DFT results

bare Mo(110) slab, Cl atom (bonded to 3 Mo of the surface; one of 3 alike) of the adsorbed product of the step TiCl2* → TiCl* + Cl* (earlier: TiCl4 dissociates at its bond to Cl, then the fragment gives Cl to the face), at a coverage of 0.89/nm²
functional: RPBE ΔSCF on r²SCAN+rVV10 geometries
remark: not checked against measurements; the product may have lower forms
Cl 2p3/2 binding energy plus the adsorbate-free surface's work function minus the 2p3/2 binding energy of Cl bonded to Ti in gaseous TiCl4: -2.09 eV